Relaxed structures from a DFT study of these cases:
- the reaction Ba* + F* + H(Me2amd)(g) → Ba(Me2amd)* + HF(g) (Me2amd = N,N'-dimethylacetamidinate) at a top Ba atom (originally bonded to 7 F) on BaF2(111)
- the reaction Ba(Me2amd)* + F* → Ba vacancy + BaF(Me2amd)(g) (Me2amd = N,N'-dimethylacetamidinate) at a top Ba atom (originally bonded to 7 F) on BaF2(111)
- the reaction Ba* + 2 F* → Ba vacancy + BaF2(g) at a top Ba atom (originally bonded to 7 F) on BaF2(111)
- the reaction Ba* + 2 F* + H(Me2amd)(g) → Ba vacancy + BaF(Me2amd)(g) + HF(g) (Me2amd = N,N'-dimethylacetamidinate) at a top Ba atom (originally bonded to 7 F) on BaF2(111)
- the etch reaction BaF2(s) + H(Me2amd)(g) → BaF(Me2amd)(g) + HF(g) (Me2amd = N,N'-dimethylacetamidinate) of bulk BaF2 (Fm-3m)
- a top Ba atom (originally bonded to 7 F) carrying 1 Me2amd (the surface has 1 F fewer; Me2amd = N,N'-dimethylacetamidinate) on BaF2(111)

They can include metastable forms and reference structures, such as a clean host or a free molecule. Learned potentials proposed many of the starting structures, and made any amorphous part.

A slab (Ba27C4F53H9N2), relaxed in r2SCAN+rVV10 with the first 18 atoms held:
95
Lattice="13.0726 0 0 6.5363 11.3212 0 0 0 27.5" pbc="T T F"
F 0 -0.001 6
F 4.357 -0.001 6
F 8.715 -0.001 6
F 2.179 3.773 6
F 6.536 3.773 6.001
F 10.894 3.773 6.001
F 4.357 7.547 6.001
F 8.715 7.547 6.001
F 13.072 7.547 6
Ba 4.357 2.515 6.801
Ba 8.715 2.515 6.802
Ba 13.072 2.515 6.801
Ba 6.536 6.289 6.801
Ba 10.893 6.289 6.801
Ba 15.251 6.289 6.801
Ba 8.715 10.063 6.801
Ba 13.072 10.063 6.801
Ba 17.43 10.063 6.801
F 2.182 1.258 7.699
F 6.534 1.259 7.707
F 10.891 1.259 7.699
F 4.354 5.032 7.728
F 8.713 5.031 7.709
F 13.073 5.032 7.707
F 6.537 8.802 7.7
F 10.897 8.803 7.713
F 15.251 8.803 7.707
F 4.36 2.526 9.438
F 8.705 2.52 9.439
F 13.076 2.517 9.435
F 6.528 6.281 9.438
F 10.891 6.285 9.438
F 15.251 6.289 9.439
F 8.726 10.056 9.436
F 13.075 10.066 9.438
F 17.43 10.058 9.435
Ba 2.191 1.26 10.329
Ba 6.531 1.262 10.345
Ba 10.889 1.26 10.336
Ba 8.708 5.032 10.345
Ba 6.54 8.792 10.33
Ba 4.339 5.04 10.371
Ba 13.075 5.037 10.354
Ba 10.912 8.794 10.363
Ba 15.247 8.799 10.354
F 10.891 3.786 11.248
F 6.548 11.313 11.203
F 15.238 11.316 11.25
F 2.181 3.766 11.27
F 6.503 3.792 11.286
F 4.364 7.546 11.272
F 8.725 7.543 11.256
F 13.083 7.541 11.284
F 10.901 11.314 11.256
F 10.868 1.273 12.947
F 2.216 1.254 12.97
F 6.534 1.274 12.985
F 8.7 5.025 12.985
F 13.116 5.043 12.983
F 6.557 8.772 12.97
F 10.921 8.789 13.016
F 15.264 8.758 12.986
F 4.23 5.103 13.086
Ba 6.576 11.295 13.803
Ba 8.706 0.004 13.874
Ba 2.143 3.711 13.93
Ba 6.518 3.784 13.91
Ba 10.886 3.781 13.873
Ba 8.733 7.537 13.894
Ba 4.394 7.607 13.93
Ba 10.91 11.308 13.892
Ba 13.091 7.537 13.989
F 13.038 2.414 14.542
F 17.498 10.142 14.542
F 4.354 2.508 14.704
F 8.7 2.525 14.685
F 6.54 6.295 14.703
F 10.871 6.278 14.708
F 8.729 10.053 14.681
F 13.074 10.087 14.707
N 14.197 5.567 15.956
N 15.354 7.545 15.973
H 13.141 3.768 16.089
H 16.398 9.351 16.088
C 14.618 6.643 16.621
C 13.319 4.663 16.685
C 15.744 8.739 16.711
H 12.334 5.106 16.905
H 14.889 9.371 16.994
H 13.732 4.32 17.644
H 16.308 8.525 17.629
C 14.196 6.837 18.064
H 13.109 6.784 18.151
H 14.526 7.779 18.486
H 14.592 6.028 18.682

A slab (Ba27C4F53H9N2), relaxed in r2SCAN+rVV10 with the first 18 atoms held:
95
Lattice="13.0726 0 0 6.5363 11.3212 0 0 0 27.5" pbc="T T F"
F 0 -0.001 6
F 4.357 -0.001 6
F 8.715 -0.001 6
F 2.179 3.773 6
F 6.536 3.773 6.001
F 10.894 3.773 6.001
F 4.357 7.547 6.001
F 8.715 7.547 6.001
F 13.072 7.547 6
Ba 4.357 2.515 6.801
Ba 8.715 2.515 6.802
Ba 13.072 2.515 6.801
Ba 6.536 6.289 6.801
Ba 10.893 6.289 6.801
Ba 15.251 6.289 6.801
Ba 8.715 10.063 6.801
Ba 13.072 10.063 6.801
Ba 17.43 10.063 6.801
F 2.176 1.259 7.699
F 6.539 1.258 7.699
F 10.892 1.259 7.707
F 4.359 5.032 7.707
F 8.712 5.033 7.726
F 13.07 5.031 7.707
F 6.536 8.803 7.706
F 10.895 8.802 7.7
F 15.254 8.803 7.712
F 4.36 2.517 9.434
F 8.718 2.527 9.438
F 13.063 2.521 9.439
F 6.537 6.289 9.438
F 10.885 6.281 9.438
F 15.248 6.285 9.437
F 8.715 10.059 9.434
F 13.083 10.057 9.435
F 17.432 10.068 9.437
Ba 2.174 1.26 10.336
Ba 6.548 1.261 10.33
Ba 10.889 1.263 10.346
Ba 13.066 5.033 10.347
Ba 10.897 8.792 10.331
Ba 4.36 5.037 10.355
Ba 8.697 5.042 10.374
Ba 6.533 8.8 10.353
Ba 15.268 8.795 10.361
F 10.904 11.314 11.202
F 6.539 3.767 11.272
F 10.86 3.794 11.29
F 15.249 3.786 11.251
F 4.367 7.542 11.279
F 8.721 7.548 11.274
F 13.081 7.544 11.257
F 15.258 11.315 11.256
F 19.596 11.317 11.25
F 2.153 1.273 12.949
F 6.573 1.255 12.969
F 10.891 1.275 12.986
F 4.401 5.045 12.982
F 13.058 5.025 12.987
F 6.548 8.761 12.981
F 10.913 8.771 12.971
F 15.276 8.79 13.013
F 8.587 5.106 13.09
Ba 10.933 11.297 13.804
Ba 13.062 0.003 13.875
Ba 6.501 3.714 13.933
Ba 10.875 3.785 13.91
Ba 15.244 3.781 13.878
Ba 13.09 7.537 13.894
Ba 8.749 7.609 13.934
Ba 15.267 11.311 13.892
Ba 4.374 7.542 13.983
F 4.324 2.414 14.544
F 8.784 10.141 14.545
F 8.711 2.509 14.703
F 13.058 2.524 14.685
F 10.898 6.296 14.704
F 15.231 6.278 14.711
F 13.086 10.054 14.681
F 17.428 10.09 14.703
N 5.504 5.586 15.952
N 6.618 7.59 15.971
H 4.49 3.76 16.093
H 7.649 9.401 16.099
C 5.882 6.683 16.61
C 4.63 4.672 16.674
C 6.961 8.805 16.699
H 3.627 5.091 16.856
H 6.087 9.439 16.914
H 5.024 4.362 17.652
H 7.471 8.619 17.654
C 5.405 6.894 18.033
H 4.319 6.796 18.086
H 5.68 7.861 18.439
H 5.813 6.12 18.688

A slab (Ba27C4F53H9N2), relaxed in r2SCAN+rVV10 with the first 18 atoms held:
95
Lattice="13.0726 0 0 6.5363 11.3212 0 0 0 27.5" pbc="T T F"
F 0 -0.001 6
F 4.357 -0.001 6
F 8.715 -0.001 6
F 2.179 3.773 6
F 6.536 3.773 6.001
F 10.894 3.773 6.001
F 4.357 7.547 6.001
F 8.715 7.547 6.001
F 13.072 7.547 6
Ba 4.357 2.515 6.801
Ba 8.715 2.515 6.802
Ba 13.072 2.515 6.801
Ba 6.536 6.289 6.801
Ba 10.893 6.289 6.801
Ba 15.251 6.289 6.801
Ba 8.715 10.063 6.801
Ba 13.072 10.063 6.801
Ba 17.43 10.063 6.801
F 2.18 1.254 7.699
F 6.539 1.255 7.712
F 10.893 1.255 7.707
F 4.36 5.032 7.7
F 8.713 5.033 7.708
F 13.069 5.032 7.7
F 6.534 8.806 7.726
F 10.891 8.805 7.707
F 15.252 8.806 7.706
F 4.368 2.509 9.435
F 8.717 2.519 9.437
F 13.072 2.511 9.434
F 6.54 6.3 9.438
F 10.884 6.293 9.439
F 15.254 6.291 9.434
F 8.706 10.054 9.438
F 13.069 10.059 9.437
F 17.431 10.062 9.439
Ba 2.183 1.245 10.329
Ba 4.37 5.035 10.331
Ba 8.71 5.036 10.347
Ba 13.068 5.034 10.337
Ba 10.887 8.806 10.347
Ba 6.553 1.248 10.361
Ba 10.89 1.252 10.354
Ba 6.518 8.814 10.373
Ba 15.254 8.81 10.352
F 2.19 3.767 11.202
F 0.007 0 11.272
F 6.544 3.767 11.257
F 10.882 3.768 11.254
F 4.36 7.541 11.274
F 8.682 7.565 11.289
F 13.07 7.559 11.251
F 10.903 11.317 11.256
F 15.26 11.315 11.277
F 13.047 5.045 12.949
F 2.2 1.225 12.969
F 6.56 1.243 13.013
F 10.906 1.211 12.987
F 4.396 5.03 12.972
F 8.713 5.046 12.987
F 10.879 8.798 12.986
F 15.294 8.816 12.979
F 6.411 8.877 13.088
Ba 2.219 3.75 13.804
Ba 0.037 0.06 13.929
Ba 6.553 3.763 13.894
Ba 10.884 3.776 13.878
Ba 17.394 7.489 13.936
Ba 8.697 7.557 13.911
Ba 13.067 7.554 13.877
Ba 10.91 11.311 13.893
Ba 15.262 11.31 13.981
F 13.142 2.592 14.545
F 15.22 6.188 14.546
F 4.372 2.507 14.683
F 8.715 2.538 14.707
F 6.534 6.282 14.705
F 10.881 6.297 14.685
F 8.719 10.068 14.705
F 13.048 10.053 14.707
N 16.343 9.332 15.96
N 17.514 11.302 15.967
H 12.069 1.761 16.093
H 15.299 7.527 16.118
C 16.743 10.426 16.608
C 11.362 1.186 16.692
C 15.438 8.449 16.683
H 14.44 8.89 16.836
H 10.513 1.854 16.903
H 11.861 0.984 17.649
H 15.808 8.154 17.674
C 16.25 10.674 18.021
H 15.162 10.592 18.062
H 9.998 0.325 18.408
H 16.64 9.91 18.697

A slab (Ba27C4F53H9N2), relaxed in r2SCAN+rVV10 with the first 18 atoms held:
95
Lattice="13.0726 0 0 6.5363 11.3212 0 0 0 27.5" pbc="T T F"
F 0 -0.001 6
F 4.357 -0.001 6
F 8.715 -0.001 6
F 2.179 3.773 6
F 6.536 3.773 6.001
F 10.894 3.773 6.001
F 4.357 7.547 6.001
F 8.715 7.547 6.001
F 13.072 7.547 6
Ba 4.357 2.515 6.801
Ba 8.715 2.515 6.802
Ba 13.072 2.515 6.801
Ba 6.536 6.289 6.801
Ba 10.893 6.289 6.801
Ba 15.251 6.289 6.801
Ba 8.715 10.063 6.801
Ba 13.072 10.063 6.801
Ba 17.43 10.063 6.801
F 2.175 1.255 7.712
F 6.535 1.254 7.7
F 10.894 1.256 7.706
F 4.354 5.031 7.698
F 8.717 5.033 7.7
F 13.073 5.033 7.707
F 6.535 8.806 7.707
F 10.896 8.805 7.707
F 15.253 8.806 7.726
F 4.347 2.508 9.435
F 8.715 2.512 9.435
F 13.071 2.52 9.437
F 6.533 6.291 9.434
F 10.902 6.295 9.439
F 15.247 6.3 9.438
F 8.717 10.058 9.437
F 13.08 10.054 9.438
F 17.428 10.062 9.439
Ba 6.533 1.245 10.331
Ba 4.344 5.033 10.329
Ba 8.719 5.034 10.337
Ba 13.076 5.036 10.347
Ba 10.9 8.806 10.347
Ba 2.162 1.247 10.361
Ba 10.897 1.252 10.353
Ba 6.532 8.81 10.353
Ba 15.267 8.816 10.373
F 6.524 3.767 11.203
F 8.708 0 11.274
F 10.905 3.769 11.251
F 15.243 3.767 11.257
F 4.353 7.539 11.271
F 8.715 7.56 11.253
F 13.105 7.566 11.288
F 10.884 11.317 11.257
F 19.599 11.315 11.278
F 8.74 5.045 12.949
F 2.154 1.243 13.013
F 6.517 1.226 12.971
F 10.882 1.214 12.98
F 4.318 5.028 12.968
F 13.074 5.046 12.986
F 6.487 8.817 12.985
F 10.908 8.798 12.985
F 15.377 8.877 13.087
Ba 6.496 3.752 13.805
Ba 8.684 0.061 13.936
Ba 10.903 3.774 13.878
Ba 15.233 3.762 13.894
Ba 4.388 7.483 13.927
Ba 8.721 7.554 13.877
Ba 13.09 7.557 13.911
Ba 10.877 11.312 13.892
Ba 19.594 11.311 13.983
F 8.642 2.594 14.547
F 6.568 6.192 14.546
F 4.343 2.507 14.682
F 13.076 2.539 14.707
F 10.908 6.297 14.685
F 15.252 6.282 14.706
F 8.736 10.05 14.704
F 13.069 10.068 14.704
N 10.811 0.037 15.956
N 18.469 9.358 15.976
H 9.759 1.837 16.108
H 6.412 7.534 16.106
C 18.081 10.46 16.615
C 10.49 1.261 16.676
C 6.238 8.424 16.713
H 11.367 1.911 16.826
H 7.228 8.836 16.961
H 10.05 1.089 17.668
H 5.789 8.073 17.652
C 18.51 10.755 18.04
H 12.418 0.429 18.105
H 6.149 10.036 18.43
H 17.64 10.764 18.701

A molecule (BaC4FH9N2), relaxed in r2SCAN+rVV10:
17
BaC4FH9N2
Ba 2.481 0.75 1.567
F 2.21 2.396 3.027
N 0.408 -0.754 1.057
C -0.504 -1.718 1.629
C 0.096 -0.138 -0.083
C -1.184 -0.42 -0.835
N 0.959 0.766 -0.552
C 0.634 1.475 -1.767
H -0.086 -2.085 2.569
H -1.493 -1.303 1.866
H -0.664 -2.598 0.992
H -0.96 -0.694 -1.868
H -1.799 0.482 -0.879
H -1.771 -1.214 -0.385
H -0.305 2.044 -1.708
H 1.425 2.194 -1.985
H 0.553 0.817 -2.645
